Simulation summary

* β-Ga<sub>2</sub>O<sub>3</sub> (space group #12), Be<sub>Ga</sub>–Va<sub>Ga</sub>, charge -1, spin 1/2, on the Ga site with 4 O at a mean 1.84 Å and the Ga site with 6 O at a mean 2.00 Å, about C1 symmetry, nucleus: Ga with 5 O at 1.86 to 2.05 Å, 2.72 Å from the atom with the most spin: PBEsol on HSE06 geometries (remark: this charge is never the stable one; the ground state is unsure; the isotropic part lacks core polarization) isotropic ⁶⁹Ga hyperfine coupling a -5.02 MHz, axial ⁶⁹Ga hyperfine coupling b (A∥ = a + 2b) 1.17 MHz
* zincblende GaP, Hf<sub>Ga</sub> center, charge 0, spin 1/2, about D2 symmetry, nucleus: Ga with 4 P at 2.35 to 2.36 Å, 7.74 Å from the atom with the most spin, mean of 4 alike: HSE06 (remark: the isotropic part lacks core polarization) isotropic ⁶⁹Ga hyperfine coupling a 9.45 MHz, axial ⁶⁹Ga hyperfine coupling b (A∥ = a + 2b) 0.38 MHz